Computed values

When one H2 molecule in amorphous HfAl2O5 (at one cell's lowest site, centred 1.88 Å from the nearest atom of the undisturbed glass, closest contact H to O 2.10 Å) is calculated with r²SCAN+rVV10 (remark: not checked against measurements; a learned potential made the glass; for the intact gas, which may also react with the glass), the solution energy E_sol (gas-phase reference, negative = bound) is 0.54 eV and the zero-point vibrational energy (ZPVE) correction to the solution energy is 0.18 eV.